Computed values

| formula | space group | functional | result |
|---|---|---|---|
| Hf₂Zr₄C₃Sb₃ | C2/c, #15 | DFT-r2SCAN | Vzz(Hf) 6.96 ×10²¹ V/m²; Hf-site field-gradient asymmetry parameter 0.06; size of the Hf NMR quadrupolar coupling CQ 568 MHz; frequency of the uppermost Hf NQR line 122 MHz |
| C₈H₂₀N₆NiS₂ | P1̄, #2 | r2SCAN+rVV10 | stiffness coefficient c11 22.0 GPa; stiffness coefficient c12 8.8 GPa; stiffness coefficient c13 14.7 GPa; stiffness coefficient c22 26.4 GPa; stiffness coefficient c23 8.6 GPa; stiffness coefficient c33 41.7 GPa |